{"formula": "isolated slab with 8 metal-atom layers built from bulk P42/nmc Hf₀.₅Zr₀.₅O₂ in the (100) orientation", "case": "3.6 x 3.6 x 5.2 Å reference cell for hkl, interleaved Hf and Zr planes, uncovered surfaces", "xc": "r²SCAN on r²SCAN+rVV10 geometries", "remark": "not checked against measurements; it may have no barrier to the lower form; only metastable", "surface energy (mean of both faces) [J/m²]": 1.65, "energy relative to the bulk monoclinic (P21/c) phase [meV per cation]": 590.0}
{"formula": "Co", "sg": "Fm3̄m", "case": "(301) face, stepped surface with (100) terraces, unreconstructed", "xc": "r²SCAN+rVV10 on rescaled PBEsol geometries", "remark": "not checked against measurements; a single point with large forces left, so relaxing it would change the energy", "surface energy [J/m²]": 3.15, "measured": "Co (Fm-3m): mean surface energy 2.282 J/m² (high temperature, near melting point)"}